First-principles data

Within r²SCAN with HSE06 band edges, a lanthanum-on-strontium substitution in TaScSr2O6 (space group P2_1/c) (remark: further charges may be stable) is found to have a no. of unpaired electrons for defect charge +1 of 0.00 and a no. of unpaired electrons for defect charge 0 of 1. Within r²SCAN with HSE06 band edges, a fluorine-on-oxygen substitution in Ga2GeO5 (space group Cmcm) (8f (0, 0.31, 0.59), growth conditions giving the lowest defect formation energy) is found to have a formation energy (EF = Eg/2) of -0.61 eV. Within r²SCAN with HSE06 band edges, a nickel-on-vanadium substitution in calcium pyrovanadate (space group C2/m) (under the most favorable growth conditions for the defect) is found to have a formation energy (EF = Eg/2) of 3.28 eV. A (010)-oriented surface of Rh5Eu2B4 (space group Fmmm) (top layer a half-occupied layer of Eu2Rh, then 2 B) was studied in r2SCAN, where its WF equals 2.8 eV. An iron-on-dysprosium substitution in DyRbS2 (space group R-3m) was studied in r²SCAN+rVV10 with HSE06 band edges, where its photoluminescence linewidth at 300 K for recombination of a valence-band hole with the defect in charge state -1 equals 0.35 eV. A barium-on-cesium substitution in ZnHoCsTe3 (space group Cmcm) was studied in r²SCAN+rVV10 with HSE06 band edges (remark: 4f levels left out), where its trap level Et − Ev (+/−) equals 1.86 eV and its trap depth Ec − Et (+/−) equals 0.22 eV. A self-localized electron in ZnCdTe2 (space group P-4m2) was studied in r²SCAN+rVV10 (remark: no self-trapped carrier was found), where its stabilisation energy of the self-trapped state equals 0.00 eV. Within HSE06, a (011)-oriented surface of Ba2CaH6P4O16 (space group P2_1/c) (top layer H (out of BaHO2), then BaO2 (out of BaHO2) and HO, from the bulk band edges) is found to have an electron affinity (EA) of 0.1 eV.